Computed values

the NbN/AlN/GaN heterostructure under +0% strain with a 14-monolayer barrier and In in plane 4 of the channel was studied in LDA (remark: planes in order from the GaN), where its sheet carrier concentration equals 42.7 10¹²/cm², its mean value of the barrier height equals 1.65 eV, its smallest buckling amplitude among the nitride planes equals 0.53 Å, its two-dimensional electron gas (2DEG) depth equals 7.22 Å and its sub-band splitting equals 0.987 eV. Hf on nitride planes Al·Al·Al·Al·Al·Al·Al·Al·Al·Al on GaN at −1% strain, In in channel plane 2 was studied in LDA (remark: planes in order from the GaN), where its sheet carrier concentration equals 42.5 10¹²/cm², its mean value of the barrier height equals 1.47 eV, its smallest buckling amplitude among the nitride planes equals 0.55 Å, its two-dimensional electron gas (2DEG) depth equals 3.36 Å and its sub-band splitting equals 1.00 eV. Within LDA, TiC on nitride planes Al·Al·Al·Al·Al·Al·Al·Ga·Ga·Ga on GaN at +0.5% strain, In in channel plane 3 (remark: planes in order from the GaN) is found to have a sheet carrier concentration of 5.86 10¹²/cm², a mean value of the barrier height of 2.19 eV, a smallest buckling amplitude among the nitride planes of 0.55 Å, a two-dimensional electron gas (2DEG) depth of 5.58 Å and a sub-band splitting of 0.873 eV.